Q: What does r²SCAN give for Heusler YAu<sub>2</sub>In?
A: The maximum phonon energy is 20 meV.

Task: estimate the r²SCAN result for TmZn<sub>12</sub> (I4/mmm, #139).
Answer: maximum phonon energy 36 meV

Task: estimate the r²SCAN result for LaMgAg (P-62m, #189).
Answer: maximum phonon energy 29 meV

Task: estimate the r²SCAN result for LaIn<sub>2</sub>Ge (P4mm, #99).
Answer: maximum phonon energy 19 meV

Q: What does r²SCAN give for Sc<sub>3</sub>PtGa<sub>5</sub> (P-62m, #189)?
A: The maximum phonon energy is 31 meV.

Task: estimate the PBEsol+SOC result for BaMg<sub>2</sub>Au<sub>2</sub> (I4/mmm, #139).
Answer: maximum phonon energy 33 meV

Task: estimate the PBEsol+SOC result for PtAg<sub>7</sub> (Fm-3m, #225).
Answer: maximum phonon energy 24 meV

Task: estimate the r²SCAN result for YPd5As (P4/mmm).
Answer: maximum phonon energy 29 meV